[revTPSS] InBN2 [P-4m2]: softest optical mode frequency at q = 0 (negative if unstable) = 231.0 cm⁻¹
[PET-OMAD-S+D3(BJ) (machine-learned potential)] ScGa2AlN4 [Pm]: softest optical mode frequency at q = 0 (negative if unstable) = 137.0 cm⁻¹
[MACE-MPA-0 (machine-learned potential)] Zr3Ag [Pm-3m], biaxial ε∥ = -1%, (001) plane: softest optical mode frequency at q = 0 (negative if unstable) = 97.45 cm⁻¹
[rigid-ion Morse (force field)] cuprite (Cu2O), (001)-plane biaxial strain: +1.5%, cell clamped out of plane: softest optical mode frequency at q = 0 (negative if unstable) = 46.43 cm⁻¹